DFT results

Formula & Symmetry & System & Theory & Remark & Result \\
\hline
a-GaZnO (Ga:Zn = 1:5) & - & O atom (bonded to 4 Zn; 3.96 Å from the defect) at an O vacancy holding one H (charge +1; as H on metal; the missing O was bonded to 4 Zn; nearest metals Zn at 1.6 Å, Zn at 2.0 Å, Zn at 2.1 Å, Zn at 2.9 Å and Zn at 3.5 Å) & HSE06 on r²SCAN geometries & such values missed their lab check; a learned potential made the glass & quadrupole coupling C_Q of ¹⁷O -2.44 MHz \\
first intermediate in the aqueous cleavage of the Si-Ge bond of Si(OH)-Ge at a corner of a ten-atom cage cut from silicon and capped with H, as on a (111) face, with Si elsewhere (a cluster model of SiGe) by HF & - & 3 further explicit waters, etchant at 1 mol/L, associative path; at this point: adduct & B3LYP-D4/C-PCM & - & Si-Ge distance (bond to the leaving group) 2.624 Å; Si-F distance (new bond) 1.783 Å; angle between the new bond and the bond to the leaving group 177 degrees \\
(2×1)-reconstructed Si(100) surface with one Si–OH and one Si–H per dimer, all Si–OH on the same side of the row & - & Ti atom (bonded to 4 O, and to O of the surface) of intact adsorbed Ti(OMe)4, coverage = 0.85/nm2 & HSE06 ΔSCF on r²SCAN+rVV10 geometries & its lab check passed, but had no case like this; the surface is metastable, as it has a lower form; its calibration, in a metal, may not carry over; at best metastable, as a reacted form is lower; less sure, as electrons probably drifted into a level that the hole pulls down; less sure for a transition metal in a compound & core-level Ti 2p3/2 binding energy (from the vacuum level of the adsorbate-free surface, calibrated to one measured line) 462.00 eV \\
alpha-quartz silicon(IV) oxide & - & nearest-neighbor Zr$_{\mathrm{Si}}$–H$_{\mathrm{i}}$ pair, M$_{tot}$ = 1 μ_B at q = 0, M$_{tot}$ = 0 μ_B at q = -1, metastable state at q = 0 & hybrid DFT (HSE06) & one charge is never the lowest (negative U) & mass-weighted displacement ΔQ between the charge states (0/-1) 4.23 amu^½ Å; largest displacement of an atom between the charge states (0/-1) 1.05 Å \\
m-hafnium dioxide & - & nearest-neighbor Nb$_{\mathrm{Hf}}$–O$_{\mathrm{i}}$ pair, charge -2, spin 1/2, about C1 symmetry, nucleus: O with 2 Hf at 2.02 to 2.10 Å and 1 Nb at 2.05 Å, 2.05 Å from the atom with the most spin & hybrid DFT (HSE06) & - & principal ¹⁷O hyperfine value (smallest in size) -6.16 MHz; principal ¹⁷O hyperfine value (middle in size) 7.27 MHz; principal ¹⁷O hyperfine value (largest in size) 7.58 MHz; core-polarization part of the isotropic ¹⁷O hyperfine coupling 2.03 MHz \\
initially bare Au(100), after adsorbing 8.9 F per nm² & - & reaction F(g) → F(surface), 1.34 nm² cell & rev-vdW-DF2//r²SCAN+rVV10 & r2SCAN+rVV10 missed its lab check; a rebuilt layer, which a real surface needn't reach & mean reaction energy (from zero up to this coverage) -2.94 eV \\
Ti$_{2}$CN & I4$_{1}$/amd, #141 & Pt$_{\mathrm{N}}$, chemically ordered alloy & PBEsol on r²SCAN geometries & not checked against measurements & solution energy (against bulk Pt and N2) 6.90 eV \\
clean GaSb(110) slab & - & etch step (*Sb)2(*SbF)GaF → the surface without it + GaF(g) (GaF leaving; once the site has reacted with 1 F2), surface unit cell of 1.58 nm² & rev-vdW-DF2//r²SCAN+rVV10 & not checked against measurements; it's only for a move to another site & reaction energy (to the adsorbed products, before desorption) 0.53 eV \\
parallel bilayer of GaSe-type AlSe on ZrS2 sliding from AbC AbbA to AbC BccB stacking & - & stacking notation starts at the bottom, capitals mark anions, common in-plane lattice imposed on the layers & optB86b-vdW & not checked against measurements & lattice constant 3.702 Å; change in the electrostatic potential step (vacuum above minus below) -36.0 mV; switchable 2D polarization (half the magnitude of the change in the vertical dipole per area) 0.160 pC/m \\
second transition state in the aqueous cleavage of the Hf-O bond of Hf(OH)3-OZr(OH)3 (a cluster model of doped or mixed HfO2) by HF & - & 3 further explicit waters, etchant at 1 mol/L, a path on which the metal first binds the new group; at this point: Hf-O breaks & ωB97M-V/SMD//B3LYP-D4 & - & Hf-O Wiberg bond order (bond to the leaving group) 0.08 \\
reaction Co(tmeda)(CH3)Cl* + H* → Co(tmeda)Cl* + CH4* on Al/Co-terminated CoAl(110) & - & tmeda: tetramethylethylenediamine & rev-vdW-DF2 & this method missed its lab check; the path's real top is probably higher; only an estimate, as no saddle converged; further bonds break past the saddle & activation barrier from the separately adsorbed reactants 1.11 eV \\
hafnium zirconate & Pc, #7 & nearest-neighbor Ti$_{\mathrm{Hf}}$–H$_{\mathrm{i}}$ pair, polar orthorhombic phase, Hf and Zr in alternate (001) planes, charge -3, spin 1, about C1 symmetry, nucleus: Zr with 7 O at 2.07 to 2.34 Å, 3.4 Å from the atom with the most spin & r²SCAN on HSE06 geometries & hardly checked against measurements for such a metal; the isotropic part is numerically unsure by about 3 MHz; the isotropic part lacks core polarization; in a test radical the isotropic part was over 25% off the all-electron value & isotropic ⁹¹Zr hyperfine coupling a 2.72 MHz \\
a-InGaO (In:Ga = 1:5) & - & O atom (bonded to 1 In and 2 Ga; 3.07 Å from the defect) at an O vacancy (charge +2; the missing O was bonded to 1 In and 2 Ga; nearest metals Ga at 2.2 Å, In at 2.3 Å, Ga at 2.7 Å, Ga at 2.9 Å and Ga at 3.3 Å) & HSE06 on r²SCAN geometries & such values missed their lab check; a learned potential made the glass & quadrupole coupling C_Q of ¹⁷O 5.96 MHz \\
Pd diffusion along the symmetrical [1$\bar{1}$0] tilt boundary (Σ = 3, (111) boundary plane) in face-centred cubic Cu & - & - & DFT (r2SCAN) & this method missed its lab check & segregation energy from its most stable site in bulk Cu (negative if bound) 0.01 eV \\
the gas-phase dissociative ionization e⁻ + Sb(SiMe3)Cl2 → Sb(SiMe3)Cl⁺ (rearranged) + Cl + 2 e⁻ & - & - & r²SCAN-D4//ωB97X-D3(BJ) & not checked against measurements & thermochemical threshold energy at 0 K 10.67 eV \\
the reaction AlH3(N(CH3)3)* → AlH3* + N(CH3)3* on Al-terminated RuAl(100) precovered with 2.5 (EtCp) per nm² & - & 1.61 nm² cell & harmonic transition-state theory on optB88-vdW//rev-vdW-DF2 & the same calculation in rev-vdW-DF2 missed its lab check on clean surfaces' barriers; the barrier may be too high, as the path starts above the reactants' lowest state; the layer rearranges into a higher form than its reference, and a lower one may exist; the search may have missed a lower arrangement of the layer; any barrier to entering the layer is left out; only an estimate, as no saddle converged; may be too fast, as any rise to the separated fragments isn't counted & log10 of the reaction probability per collision from the gas (300 °C, if the layer doesn't block it) 0.0 \\
gaseous Co(C2Me2)(CO)2(NO) & - & name: (2-butyne)dicarbonyl(nitrosyl)cobalt & PBE0-D3(BJ)//ωB97X-D3(BJ) & not checked against measurements & vertical ionization energy 7.36 eV; adiabatic ionization energy 6.82 eV; adiabatic electron affinity 0.95 eV \\
Si vacancy with added H near the interface of Si$_{4}$O$_{5}$N$_{2}$ on Si(001) & - & at a depth of 3.4 Å in the Si from interface 1 & HISS & one site in one model; a nearby site is lower; a lower state of another sort isn't counted; a broken-symmetry spin state; not checked against measurements & passivation reaction energy (negative if exothermic) exchanging atoms with H2 molecules (Fermi level at mid-gap of Si) -1.10 eV \\
zinc monoxide & - & Al$_{\mathrm{Zn}}$, charge +1, C3v symmetry, local vibrational mode: the 3rd highest of 5, mostly of atoms other than the defect's Al & DFT (r2SCAN) & its lab check passed, but had no case like this & harmonic wavenumber 657 cm-1 \\
carborundum & F$\bar{4}$3m, #216 & Nb substituting for Si at the C core of a 90° Shockley partial, Burgers vector 1/6⟨112⟩, line along ⟨110⟩, glide plane (111), core structure: glide set, with the double-period reconstruction, one defect per 12.3 Å of line & HSE06 on r²SCAN geometries & not checked against measurements & most stable charge state (at the core, Fermi level at mid-gap) 1 e; most stable charge state (in the bulk, Fermi level at mid-gap) 1 e; transition level above the bulk valence band (+1/0, at the core) 1.40 eV; transition level above the bulk valence band (0/-1, at the core) 1.53 eV \\
the first transition state in the aqueous oxidation of the Si-Si bond of Si(OH)3-SiH2CH3 (a cluster model of carbon-doped silicon) by peracetic acid & - & 3 further explicit waters, etchant at 1 mol/L, multistep oxidation; at this point: Si-O forms and H transfer & ωB97M-V/SMD//B3LYP-D4 & - & Si-Si Wiberg bond order (bond to the leaving group) 0.89; intrinsic atomic orbital charge on the central Si 1.48 e; intrinsic atomic orbital charge on the leaving Si 0.55 e; Si-O Wiberg bond order (forming bond) 0.26 \\
theta-aluminium oxide & - & Hf$_{\mathrm{i}}$ migration, path: the lowest for long-range travel along one line, charge +2 & DFT-PBEsol & depends on the cell's size; a rival form or path lies close; not checked against measurements & migration volume (positive if pressure raises the barrier) -5.7 Å³; slope of the migration barrier with tensile biaxial strain in the (001) plane -58 meV/%; slope of the migration barrier with tensile strain under uniaxial stress along [100] -111 meV/% \\
atomic P on the Nb(110) surface & - & 1.6 P atoms/nm², most stable site & rev-vdW-DF2 & this method missed its lab check on pure metals & adsorption energy (P taken from gaseous PH3 minus 3/2 H2, negative if exothermic) -2.25 eV \\
polar orthorhombic (Pca21) Hf0.5Zr0.5O2 with Ca on 6.25% of the cation sites and compensating vacancies on 3.12% of the O sites & - & (001) film at -2% biaxial strain, one quasi-random Hf15Zr15Ca2O62 cell, uniform polarization reversal with oxygen crossing the cation planes, through Pbcm & r²SCAN+rVV10 & - & volume per cation site (at the transition state) 32.75 Å³; calculated band gap (at the transition state) 3.61 eV \\
isolated Sb adatom at the A-type step (square microfacet) of Co(0001) & - & - & transition-state theory on RPBE & the same calculation in r2SCAN+rVV10 missed its lab check on barriers & rate per path of descending the step by a hop (25 °C) 480 s⁻¹; rate per path of descending the step by a hop (100 °C) 38000 s⁻¹; rate per path of descending the step by a hop (250 °C) 5.4e+06 s⁻¹; rate per path of descending the step by a hop (400 °C) 8.5e+07 s⁻¹ \\
the gas-phase protolysis VOCl3 + (CH3)2NNH2 → VO(CH3N(CH3)NH)Cl2 + HCl & - & - & PBE0-D3(BJ)//ωB97X-D3(BJ) & the same calculation in ωB97M-V missed its lab check on activation energies & activation enthalpy at 298 K (from separated reactants, singlet path) -20.0 kJ/mol \\
a-InGaZnO (In:Ga:Zn = 2:1:3) & - & In atom (neighbours O at 2.07, 2.14, 2.19 and 2.24 Å; H at 1.89 Å; nearest metal Zn at 2.99 Å; 1.89 Å from the defect) at an O vacancy holding two H (charge +2; as one H on metal and a hydroxyl; the missing O was bonded to 4 In; nearest metals In at 2.2 Å, In at 2.2 Å, In at 2.5 Å, Zn at 3.0 Å and In at 3.1 Å) & HSE06 on r²SCAN geometries & such values missed their lab check, which had only other elements; a learned potential made the glass; includes a lasting rearrangement of the glass & quadrupole coupling C_Q of ¹¹⁵In 284 MHz; field-gradient asymmetry η 0.56 \\
polar orthorhombic (Pca21) ZrO2 with Y on 6.25% of the cation sites and W on 3.12% of the cation sites & - & stress-free, one quasi-random Zr29Y2WO64 cell, single domain, axis 1 the long one and 3 along the polarization as counted from fluorite & DFT (r2SCAN) & not checked against measurements & piezoelectric constant d33 -2.2 pm/V; piezoelectric constant d31 -5.7 pm/V; piezoelectric constant d32 -3.0 pm/V; piezoelectric constant d15 -4.5 pm/V; piezoelectric constant d24 8.6 pm/V; piezoelectric constant d33,f of a clamped film (along c) -4.57 pm/V \\
reaction SiBrCl* → SiCl* + Br* on Si-terminated ZrSi$_{2}$(021) (axes c < a < b) & - & - & harmonic transition-state theory on optB88-vdW//rev-vdW-DF2 & the same calculation in rev-vdW-DF2 missed its lab check on barriers & log10 of the forward rate constant in s⁻¹ (200 °C) 9.6; log10 of the forward rate constant in s⁻¹ (300 °C) 10.1; log10 of the forward rate constant in s⁻¹ (400 °C) 10.4; log10 of the backward rate constant in s⁻¹ (300 °C, per site at unit coverages) 2.7 \\
2H-MoTe2 & P63/mmc & interstitial W, in the growth that favours it most, with chemical potentials relative to the elements of 0 eV for W & r²SCAN+rVV10 with HSE06 band edges & a lower state may be missing; not checked against measurements & formation energy with Fermi level at valence band top (charge +2) 2.41 eV; formation energy with Fermi level at valence band top (charge +1) 2.61 eV; formation energy with Fermi level at valence band top (charge 0) 3.46 eV; formation energy with Fermi level in mid gap 3.21 eV \\
transition state of the gas-phase ligand exchange TaH3Cp2 + AlCl3 → TaH2Cp2Cl + AlHCl2 & - & singlet pathway & ωB97X-D3(BJ) & - & Ta-H distance (breaking bond) 2.35 Å; Ta-H Mayer bond order (breaking bond) 0.32; Al-Cl distance (breaking bond) 2.15 Å; Al-Cl Mayer bond order (breaking bond) 0.93; Ta-Cl distance (forming bond) 3.24 Å; Ta-Cl Mayer bond order (forming bond) 0.27 \\
shorted metal-ferroelectric-metal structure of Pca2_1 Hf$_{0.5}$Zr$_{0.5}$O$_{2}$(001) with N-terminated TiN(111) as top and bottom electrodes & - & 8 cation planes thick, ordered alloy, rock-salt TiN strained to fit the film, abrupt single-domain model, polarization counted from cubic fluorite, with 1/2 O removed for each outermost cation at its top interface, polarized toward the top interface, at the interface that the polarization points toward & r²SCAN+rVV10 & not checked against measurements; an electrode reconstructed; the film reconstructed here & areal density of contacts from the film's Hf to the electrode's N 10.1 per nm²; shortest length of contacts from the film's Hf to the electrode's N 2.20 Å; mean length of contacts from the film's Hf to the electrode's N 2.32 Å; areal density of contacts from the film's Zr to the electrode's N 11.4 per nm²; shortest length of contacts from the film's Zr to the electrode's N 2.20 Å; mean length of contacts from the film's Zr to the electrode's N 2.42 Å \\